Simulation summary

formula; space group; theory; elastic stiffness constant C44 [GPa]; ν_VRH; polycrystalline longitudinal elastic wave velocity vl [km s⁻¹]; transverse elastic wave velocity in the polycrystal [km s⁻¹]; θD from the mean sound velocity [K]
Ge8S3SeTe4; R-3m; PBEsol; 66.34; 0.208; 4.573; 2.775; 322.9